DFT results

At the r2SCAN level, an aluminum atom occupying a cadmium lattice site in Cs₂Cd₂AsBi (P4mm) (1 in 8) shows a substitution energy E_sub of 0.3 eV.
At the PBEsol level, ThFe₂Ge₂(101) surface (I4/mmm) (7.5 Å film) shows a WF of 4.5 eV.